| crystal | space group | method | result |
|---|---|---|---|
| SrBeF4 (strontium fluoroberyllate) | I4_1/amd | DFT (r2SCAN) | net spin moment 0.00 μ_B/atom |
| N2NaV | P4/nmm | hybrid DFT (HSE06) | computed Eg 0.82 eV |